{"formula": "MgHfSn₂", "sg": "R-3m, No. 166", "xc": "PET-OMAD-S (machine-learned potential)", "bulk modulus [GPa]": 75}
{"formula": "ordered Cd₀.₇₅Zn₀.₂₅S₀.₅Te₀.₅", "sg": "Pmm2, No. 25", "case": "substitutional arsenic on the tellurium site (As_Te) (next to 2 Cd and 2 Zn), 1-in-8 replacement", "xc": "PET-OMAD-S+D3(BJ) (machine-learned potential)", "substitution energy [eV]": 1.02}
{"formula": "Pt₂PdIn₄", "case": "(10-11) film, about 7 Å thick, orientation given in the ordered crystal's axes, with gallium in place of the outermost indium", "xc": "WC", "work function [eV]": 4.55}
{"formula": "Zr₈C₃N₂", "sg": "C2/m, No. 12", "xc": "DFT-PBEsol", "lowest optical-branch frequency at the BZ center (negative for an imaginary mode) [cm-1]": 162.8}